Compound, Space group, Theory, Shear modulus (VRH average) [GPa], Young's modulus (Voigt–Reuss–Hill average) [GPa], Maximum zone-centre vibrational frequency of the computational cell [cm⁻¹], Mixing energy relative to PbF2 and HgF2 in the Fm-3m structure [meV atom⁻¹], Poisson's ratio (Voigt–Reuss–Hill average), Polycrystalline longitudinal sound velocity [km/s]
HgPb3F8, Pm-3m, PET-OMAD-S (machine-learned potential), 16.95, 47.51, 319.3, 0.512, 0.401, 3.523